Calculated properties

According to r2SCAN+rVV10, CdBi2F12 (P-1) has a shortest Bi–F bond length of 1.96 angstrom and a shortest Cd–F bond length of 2.21 angstrom.
At the r2SCAN+U+rVV10 level, Mn(NH3)2F2 (C2/m) shows a shortest N–H bond length of 1.01 angstrom, a shortest H–F bond length of 1.89 angstrom and a shortest Mn–F bond length of 2.17 angstrom.
According to r2SCAN+rVV10, NpMgRb2S4 (P2/m) has a shortest Np–S bond length of 2.66 angstrom, a shortest Mg–S bond length of 2.68 angstrom and a shortest Rb–S bond length of 3.27 angstrom.
According to r2SCAN meta-GGA, ZnCuTi4N2 (P-6m2) has a shortest Ti–N bond length of 2.06 angstrom, a shortest Ti–Cu bond length of 2.72 angstrom and a shortest Ti–Zn bond length of 2.80 angstrom.
At the r2SCAN meta-GGA level, Sc5InGa2 (I4/mcm) shows a closest Ga–Ga contact distance of 2.64 angstrom, a shortest Sc–Ga bond length of 2.84 angstrom and a shortest Sc–In bond length of 3.07 angstrom.
At the r2SCAN meta-GGA level, Mo2RuS4 (P-1) shows a shortest Ru–S bond length of 2.36 angstrom and a shortest Mo–S bond length of 2.39 angstrom.
According to r2SCAN meta-GGA, Ru3VSi2 (P4/mmm) has a shortest Ru–Si bond length of 2.49 angstrom and a shortest V–Ru bond length of 2.61 angstrom.
According to r2SCAN meta-GGA, Sc5Rh6In (Immm) has a shortest Sc–Rh bond length of 2.74 angstrom and a shortest Rh–In bond length of 2.81 angstrom.